Calculated properties

At the DD-r²SCANH with spin-orbit coupling level, rhombohedral Cs₂NaIrF₆ (cesium sodium iridium fluoride) (R-3m, #166) shows a calculated band gap of 7.47 eV.

According to HSE06 hybrid DFT, trigonal BaMg₅Sb₄ (barium magnesium antimonide) (P-3m1, #164) has a calculated band gap of 0.83 eV.

According to an optimally tuned hybrid with spin-orbit coupling, cubic CaHfF₆ (calcium hafnium fluoride) (Fm-3m, #225) has a calculated band gap of 13.16 eV.

At the r²SCAN+rVV10 level, UNpO2F4 (Pmc21) shows a calculated band gap of 0.39 eV.